{"formula": "tetragonal Ag₈Au", "sg": "I4/mmm", "case": "(001) biaxial strain, ε = +0.5%", "xc": "EAM (force field)", "elastic strain energy [meV/atom]": 0.207, "⟨σ∥⟩ (tension positive) [GPa]": 0.378}
{"formula": "rhombohedral Al₃As₇B₂In₂", "sg": "R3m", "case": "(0001) biaxial strain, ε = -3%", "xc": "DFT (LDA)", "elastic strain energy [meV/atom]": 19.31, "⟨σ∥⟩ (tension positive) [GPa]": -4.989}
{"formula": "Nb15Co", "sg": "Cmmm", "case": "+0.8% uniaxial strain along [010]", "xc": "GFN1-xTB (tight binding)", "elastic strain energy [meV/atom]": 0.554, "uniaxial tensile stress (negative in compression) [GPa]": 0.863}
{"formula": "monoclinic Ga₃In₃PSb₅", "sg": "Pm", "case": "uniaxial [001] strain of +0.8%", "xc": "DFT-r2SCAN", "elastic strain energy [meV/atom]": 0.518, "uniaxial tensile stress (negative in compression) [GPa]": 0.719}
{"formula": "rhombohedral CdHg₃S₄", "sg": "R3m", "case": "+2.4% uniaxial deformation along [112̄0], cell otherwise fixed", "xc": "DFT-r2SCAN", "elastic strain energy [meV/atom]": 3.855, "uniaxial tensile stress (negative in compression) [GPa]": 2.044}
{"formula": "tetragonal As₄Cd₂InV", "sg": "I4̄", "case": "(001)-plane biaxial strain: +1.5%, cell clamped out of plane", "xc": "HSE03", "elastic strain energy [meV/atom]": 4.663, "⟨σ∥⟩ (tension positive) [GPa]": 1.821}
{"formula": "monoclinic C₄Si₃", "sg": "C2/m", "case": "strained +1.5% in shear between [100] and [010]", "xc": "Tersoff (force field)", "elastic strain energy [meV/atom]": 3.086, "shear stress [GPa]": 6.121}
{"formula": "monoclinic CuS₃SnY", "sg": "P2₁/m", "case": "(001) biaxial strain, ε = +1.5%", "xc": "DFT-r2SCAN", "elastic strain energy [meV/atom]": 2.497, "⟨σ∥⟩ (tension positive) [GPa]": 1.178}
{"formula": "tetragonal Co₂Ga₂IrMn₂Pd", "sg": "P4̄m2", "case": "(001) biaxial strain, ε = -1.2%", "xc": "PET-OMat-S (machine-learned potential)", "elastic strain energy [meV/atom]": 1.962, "⟨σ∥⟩ (tension positive) [GPa]": -1.924}
{"formula": "orthorhombic Al₂Fe₃", "sg": "Fdd2", "case": "(010) biaxial strain, ε = -0.8%", "xc": "MEAM (force field)", "elastic strain energy [meV/atom]": 1.219, "⟨σ∥⟩ (tension positive) [GPa]": -1.943}
{"formula": "MnCoPd2Ni2", "sg": "P2/m", "case": "+1.5% uniaxial strain along [010]", "xc": "DFT-HSE06", "remark": "doubtful", "elastic strain energy [meV/atom]": 1.430, "uniaxial tensile stress (negative in compression) [GPa]": 2.062}
{"formula": "orthorhombic AlCu₂Ga₄InLa₂", "sg": "Pmm2", "case": "(100) biaxial strain, ε = +1.5%", "xc": "MACE-MPA-0 (machine-learned potential)", "elastic strain energy [meV/atom]": 3.719, "⟨σ∥⟩ (tension positive) [GPa]": 1.895}
{"formula": "SrPtF6", "sg": "Fm-3m", "case": "+4.5% biaxial strain in the (001) plane", "xc": "DFT-PBEsol", "elastic strain energy [meV/atom]": 27.32, "⟨σ∥⟩ (tension positive) [GPa]": 4.251}
{"formula": "tetragonal FeLaSi₃", "sg": "I4mm", "case": "uniaxial [110] strain of -4.5%", "xc": "DFT-r2SCAN", "remark": "doubtful", "elastic strain energy [meV/atom]": 21.68}
{"formula": "monoclinic Ag₂Ba₃Sb₄", "sg": "C2/m", "case": "strained +1.5% in shear between [001] and [010]", "xc": "DFT-HSE06", "elastic strain energy [meV/atom]": 0.335, "shear stress [GPa]": 0.204}
{"formula": "In8As7Sb", "sg": "R3", "case": "+3% uniaxial strain along [11-20]", "xc": "DFT-PBEsol", "elastic strain energy [meV/atom]": 4.861, "uniaxial tensile stress (negative in compression) [GPa]": 1.983}
{"formula": "tetragonal Al₂HgPo₄", "sg": "I4̄", "case": "(001)-plane biaxial strain: +3%, cell clamped out of plane", "xc": "GAM", "elastic strain energy [meV/atom]": 7.907, "⟨σ∥⟩ (tension positive) [GPa]": 1.112}
{"formula": "SrTaO3", "sg": "I4/mcm", "case": "+1% uniaxial strain along [110]", "xc": "SevenNet-l3i5 (machine-learned potential)", "elastic strain energy [meV/atom]": 1.106, "uniaxial tensile stress (negative in compression) [GPa]": 2.641}
{"formula": "tetragonal AlAs₃Ga₂", "sg": "I4̄m2", "case": "(001) biaxial strain, ε = +2.4%", "xc": "DFT-r2SCAN", "elastic strain energy [meV/atom]": 9.391, "⟨σ∥⟩ (tension positive) [GPa]": 2.721}
{"formula": "tetragonal Cu₂O₄Sr", "sg": "I4₁/a", "case": "strained +1.2% in shear between [110] and [001]", "xc": "DFT-PBEsol", "elastic strain energy [meV/atom]": 0.250, "shear stress [GPa]": 0.560}
{"formula": "orthorhombic Ge₃Y", "sg": "Cmcm", "case": "(100) biaxial strain, ε = +2%", "xc": "SevenNet-l3i5 (machine-learned potential)", "elastic strain energy [meV/atom]": 5.478, "⟨σ∥⟩ (tension positive) [GPa]": 2.049}
{"formula": "LaTeO", "sg": "Cmce", "case": "+0.5% biaxial strain in the (001) plane", "xc": "SevenNet-l3i5 (machine-learned potential)", "elastic strain energy [meV/atom]": 0.413, "⟨σ∥⟩ (tension positive) [GPa]": 0.556}
{"formula": "Mn3Co2Ni7", "sg": "Pmmm", "case": "-0.75% uniaxial strain along [100]", "xc": "PET-OMat-S (machine-learned potential)", "elastic strain energy [meV/atom]": 0.226, "uniaxial tensile stress (negative in compression) [GPa]": -0.834}
{"formula": "zinc-blende GeSi", "case": "uniaxial [001] strain of -3.6%", "xc": "GFN1-xTB (tight binding)", "elastic strain energy [meV/atom]": 7.052, "uniaxial tensile stress (negative in compression) [GPa]": -2.566}
{"formula": "monoclinic Hf₄S₁₀Zr", "sg": "C2/m", "case": "strained +4.5% in shear between [010] and [001]", "xc": "PET-OMat-S+D3(BJ) (machine-learned potential)", "elastic strain energy [meV/atom]": 6.745, "shear stress [GPa]": 2.251}
{"formula": "tetragonal CuFeGa₂", "sg": "P4/mmm", "case": "uniaxial [001] strain of +2.4%", "xc": "SevenNet-0 (machine-learned potential)", "elastic strain energy [meV/atom]": 1.031, "uniaxial tensile stress (negative in compression) [GPa]": 1.094}
{"formula": "orthorhombic As₃Ga₅In₃Sb₅", "sg": "Pmm2", "case": "(100) biaxial strain, ε = +1.5%", "xc": "PET-MAD-S 1.6 (machine-learned potential)", "elastic strain energy [meV/atom]": 3.993, "⟨σ∥⟩ (tension positive) [GPa]": 1.488}
{"formula": "tetragonal CFe₂RuZn", "sg": "P4/mmm", "case": "uniaxial [001] strain of +1.2%", "xc": "MACE-MPA-0 (machine-learned potential)", "elastic strain energy [meV/atom]": 1.740, "uniaxial tensile stress (negative in compression) [GPa]": 3.929}
{"formula": "spinel S₂Ti", "case": "(110) biaxial strain, ε = +1%", "xc": "DFT-r2SCAN", "elastic strain energy [meV/atom]": 1.071, "⟨σ∥⟩ (tension positive) [GPa]": 1.142}
{"formula": "O3-CrLiO₂", "case": "uniaxial [0001] strain of -1.6%", "xc": "MACE-MPA-0 (machine-learned potential)", "remark": "not the ground state", "elastic strain energy [meV/atom]": 1.222, "uniaxial tensile stress (negative in compression) [GPa]": -2.565}
{"formula": "tetragonal HgPb₄Te₅", "sg": "I4/mmm", "case": "(001) biaxial strain, ε = +2%", "xc": "DFT-r2SCAN", "elastic strain energy [meV/atom]": 7.888, "⟨σ∥⟩ (tension positive) [GPa]": 1.784}
{"formula": "trigonal Cl₆CsNiRh", "sg": "P3̄1m", "case": "strained +1.5% in shear between [112̄0] and [11̄00]", "xc": "MACE-MPA-0 (machine-learned potential)", "elastic strain energy [meV/atom]": 0.266, "shear stress [GPa]": 0.187}